DFT results

Within DFT-r2SCAN, a Zn atom (bonded to 4 O; 3.58 Å from the defect) at interstitial H (charge -1; as a hydroxyl; nearest metals Zn at 2.5 Å, Zn at 2.5 Å, Zn at 2.8 Å, Zn at 2.9 Å and Ga at 3.0 Å) in amorphous Ga-Zn oxide (Ga:Zn = 1:5) (remark: not checked against measurements; a learned potential made the glass; metals trap two of the electrons, and in HSE06 such forms are almost never as stable as charge +1; includes a lasting rearrangement of the glass; without the cell's charged background, about 0.2 eV higher per unit of positive charge; with the core hole its sign may differ) is found to have a Zn 1s BE shift (initial state only) vs. mean Zn BE of the defect-free film of -0.05 eV and an initial-state ΔBE(Zn 1s) vs. the same atom without the defect of 0.10 eV.